Calculated properties

ordered Zn₀.₇₅Cd₀.₂₅S [P4̄3m, cubic] by DFT (LDA) -> alloy formation enthalpy from the F4̄3m parent compounds ZnS and CdS 15.63 meV/atom